formula, system, functional, calculated energy band gap [eV]
K2Li2SnTe4, "(110) film, about 9 Å thick (on the ordered crystal's own axes)", N12-SX, 2.22